DFT results

Formula & Space group & Functional & Mean atomic volume [A^3/atom] \\
\hline
rhombohedral indium gallium selenide (InGaSe2) & R3m & r2SCAN+D3(BJ) & 27 \\
trigonal hafnium zirconium sulfide (HfZrS4) & P-3m1 & DFT-LDA & 21 \\